Calculated properties

| formula | space group | functional | Pugh ratio (K/G) | speed of longitudinal sound waves [km s⁻¹] | speed of sound (transverse waves) [km s⁻¹] | Debye sound velocity v_D [km s⁻¹] | Debye temp. [K] | κ_min [W/mK] |
|---|---|---|---|---|---|---|---|---|
| In2S3SeZn | P1, No. 1 | r2SCAN+rVV10 | 1.97 | 3.88 | 2.14 | 2.38 | 244 | 0.54 |